{"compound": "reduced-density amorphous InGaZnO4 (ρ = 5.53 g cm⁻³)", "system": "Ga atom (bonded to 4 O; 3.26 Å from the defect) at interstitial H (charge -1; as a hydroxyl; nearest metals Zn at 2.4 Å, Zn at 2.5 Å, Zn at 2.7 Å, In at 3.2 Å and Ga at 3.3 Å)", "method": "LAK on r2SCAN geometries", "remark": "such values missed their lab check; a learned potential made the glass; it may ionize in a larger cell; metals trap two of the electrons, and in HSE06 such forms are almost never as stable as charge +1; includes a lasting rearrangement of the glass", "⁷¹Ga QCC (C_Q) [MHz]": -18.5}